DFT results

Formula  Functional  Remark  Defect segregation energy with respect to bulk CuAl2 (negative = bound) [eV]
diffusion of the interstitial C along the (101)[010] symmetric tilt grain boundary in θ-CuAl2  r2SCAN  not checked against measurements; a lower structure of the clean boundary exists  -0.64